DFT results

HSE06 hybrid DFT gives Sc3Si5(11-20)/Si(001) interface with Al substituted for Si (1.12 × 10¹⁴ atoms per square centimeter) (remark: a nearly equal site gives another shift; an idealized interface; the same calculation in r2SCAN failed its lab check) an energy change on moving the impurity from the main interface site to a substitutional site in the silicon interior of 1.25 eV, an energy difference ΔE (substitutional site in the 3rd Si atomic plane minus main interfacial site) of 0.46 eV, an energy of the substitutional solute in the first atomic layer on the Si side, relative to the primary interface site of 0.00 eV, an energy of the impurity replacing Si in the third atomic layer of Sc3Si5 with respect to the main interface site of 0.11 eV and a ΔE (substituting for Si in bulk Sc3Si5, relative to the main interface site) of -0.17 eV.
r2SCAN meta-GGA gives crystalline TaN/a-Al2O3, with 4.5 interfacial O atoms per nm² (remark: a learned potential made the glass; this method failed its lab check) an effective metal work function of 5.671 eV.
r2SCAN meta-GGA predicts that Pt3Ru/a-HfO2 (remark: a learned potential made the glass; this method failed a lab check: effective work function on HfO₂) has an effective metal work function of 4.891 eV.
r2SCAN with HSE06's opening gives amorphous SiO2/largely crystalline HfO2 with an oxide layer of 75% Tm and 25% Po (remark: a learned potential made the glass; 4f levels left out) a theoretical electronic band gap of the slab model of 4.046 eV.
r2SCAN+rVV10 with HSE06 band edges predicts that an As (0001)/hexagonal Si3N4 (0001) Schottky contact (remark: this method failed a lab check: a barrier's change between two metals on one substrate) has a φ_Bn of 4.38 eV and a φ_Bp of 1.41 eV.
r2SCAN+rVV10 with HSE06 band edges predicts that the BaCl2 (100)/NiWO4 (010) interface has a valence band step from NiWO4 to BaCl2 of -0.71 eV and a conduction band step from NiWO4 to BaCl2 of 1.66 eV.
r2SCAN+rVV10 gives MgS (100) covered by PdSb2 (110) (remark: this method failed a lab check: work of separation) a W_sep of 0.33 J m-2.
r2SCAN+rVV10 predicts that Te2O5 (10-1) covered by TaSi2 (0001) (remark: this method failed a lab check: work of separation) has a W_sep of 3.03 J m-2.
r2SCAN+rVV10 predicts that rhombohedral Al2O3 (0001) covered by Ru (0001) has a shortest interatomic distance across the interface of 2.38 angstrom and an interfacial dipole of 1.93 eV.
r2SCAN with HSE06 band edges gives Ti3Sb on top of 3C-SiC (110) (remark: this method failed its lab check) a φ_Bn of 0.01 eV and a φ_Bp of 2.21 eV.
r2SCAN+rVV10 predicts that Ge2Sb2Te5 (0001) covered by DyH2 (111) has a shortest interatomic distance across the interface of 3.05 angstrom and an interfacial dipole of -1.25 eV.
r2SCAN+rVV10 predicts that Ag3PSe4 (010) covered by Ti (0001) (remark: this method failed a lab check: work of separation) has a W_sep of 3.42 J m-2.